Simulation summary

With DFT-r2SCAN, we obtain for a palladium-for-rhodium substitution in MgRh₂Pt (P4/mmm) (sublattice concentration 1/16) an a-axis length of 3.873 angstrom, a c lattice constant of 3.880 angstrom, an avg. dopant–NN distance (12 neighbors) of 2.754 angstrom and a per-atom volume change ΔV/V_0 of 0.258 %.
Calculations on a neutral barium vacancy defect (11-fold site) in Ba₂SiSSe₃ (P2₁/m) (28-atom cell, chemical potentials of the pure elements) with DFT-r2SCAN yield an energy of formation of 7.36 eV.
Calculations on a neutral platinum vacancy defect in Sr₂PtAl (R3m) (28-site supercell) with DFT-r2SCAN yield a density of electronic states g(E) within roughly 0.4 eV on either side of the Fermi level of 0.790 states/eV per atom.
Calculations on Ti₂Fe₃Pt₄ (001) (C2/m) (slab thickness = 7.7 Å) with BEEF-vdW yield a total magnetic moment per atom of 0.93 μB per atom.
Calculations on a germanium-for-tin substitution in Ag₂FeSnS₄ (Fmm2) (sublattice concentration 1/4) with DFT-PBEsol yield an a-axis length of 7.681 angstrom, a lattice parameter b of 7.688 angstrom, a c lattice constant of 11.62 angstrom, an avg. dopant–NN distance (4 neighbors) of 2.302 angstrom and a per-atom volume change ΔV/V_0 of -1.666 %.
With r2SCAN+rVV10, we obtain for sodium nickel oxide (010) (Pmmn) (slab thickness = 9.0 Å) a CBM depth below vacuum of 3.94 eV.
Calculations on a neutral chromium vacancy defect (site 1 of 4) in HfTa₂Cr₈Al (P3m1) (36-site supercell) with DFT-r2SCAN yield a density of electronic states g(E) within roughly 0.4 eV on either side of the Fermi level of 0.784 states/eV per atom.
Calculations on CsCu2Cl2I (P21/m) with PET-OMAD-S+D3(BJ) (machine-learned potential) yield an E_form of -1.00 eV per atom.
Calculations on Na substituting for Fe in FePt3 (P4/mmm) (1 in 8) with DFT-r2SCAN yield a density of electronic states g(E) within roughly 0.4 eV on either side of the Fermi level of 0.713 states/eV per atom, a near-E_F spin polarization of -0.51 %, a total spin moment per cell of 5.208 μ_B and a largest local spin magnetic moment μ_spin of 3.629 μ_B.
Calculations on Be₄Si₄SbNAs₆ (P1) with GW (G0W0 from r2SCAN) yield a calculated E_g of 0.66 eV.
With optB86b-vdW, we obtain for TaW₂Mo (010) (Imm2) (slab thickness = 11.2 Å) a density of electronic states g(E) within roughly 0.2 eV on either side of the Fermi level of 0.658 states/eV per atom.
Calculations on Cs₂AgGaCl₆ (Fm3̄m) with DFT-r2SCAN yield a calculated minimum direct band gap of 1.518 eV.
With DFT-HSE06, we obtain for a germanium-for-silicon substitution in TaIrSi (F4̄3m) (sublattice concentration 1/16) a calculated largest gap near E_F of 1.443 eV and a calculated ε(lowest unoccupied) − ε(highest occupied) of 1.443 eV.
Calculations on a neutral calcium vacancy defect in SrCa₂Au (P4/mmm) (32-atom cell, chemical potentials of the pure elements) with DFT (LDA) (remark: doubtful: it includes the strain energy of another functional's geometry) yield an energy of formation of 1.53 eV.
Calculations on a neutral cobalt-on-zinc antisite defect in Y₂CoZn (P4/mmm) (32-site supercell) with DFT-PBEsol yield a density of electronic states g(E) within roughly 0.4 eV on either side of the Fermi level of 0.756 states/eV per atom, a near-E_F spin polarization of -5.62 %, a total spin moment per cell of 3.685 μ_B and a largest local spin magnetic moment μ_spin of 0.733 μ_B.
Calculations on a cobalt-for-germanium substitution in MnGaGe (P4/nmm) (sublattice concentration 1/8) with PBEsol+DMFT yield a largest long-lived d-shell local moment in the paramagnetic state of 2.088 μ_B and a max. instantaneous d moment of 2.678 μ_B.